DFT results

According to MACE-MPA-0 (machine-learned potential), Fe<sub>Ir</sub> in LaIrNi<sub>2</sub> (R3m) (substitution level 1/8) has a substitution energy of 1.00 eV.